DFT results

InGaSSe (P6₃mc), 2D form, 1-layer-thick film; MACE-MPA-0+D3(BJ) (machine-learned potential); ΔHf -0.53 eV per atom
LiF (Fm-3m), H substituting for F, 1 in 27; PBE; ΔE_sub 5.17 eV
Li₂Ga₂AlGe (P1); PBEsol; density of states within about 0.4 eV of the Fermi energy 0.254 states/eV per atom
zirconium titanate (ZrTiO₄) (Pmn2₁); PBEsol; length of lattice vector a 3.896 angstrom; unit-cell parameter b 6.241 angstrom; c lattice constant 9.275 angstrom; theoretical density 2.991 g/cm³; mean nearest-neighbor separation 1.885 angstrom; shortest interatomic contact 1.792 angstrom; vs experimental value: ZrTiO4 (orthorhombic, Pbcn): density = 5.06 g/cm³
Fe₃Co₂Ni₃ (Pm); LAK; density of states within about 0.4 eV of the Fermi energy 0.633 states/eV per atom; spin polarization P close to the Fermi level -64.97 %; largest atomic spin magnetic moment 2.979 Bohr magnetons
theta-Al2Cu (I4/mcm), (101) surface, 9.4 Å film; r2SCAN+D3(BJ); density of states within about 0.2 eV of the Fermi energy 0.348 states/eV per atom
Cs2NbSbW2O12 (C2/m); PET-MAD-S 1.6+D3(BJ) (machine-learned potential); atomic volume 15.3 Å³ per atom
C (Fd-3m), (111) surface, 12.3 Å film, hydrogen-capped; PBEsol; calculated minimum direct band gap 2.746 eV; vs experimental value: bulk C (diamond, Fd-3m): smallest direct gap = 7.3 eV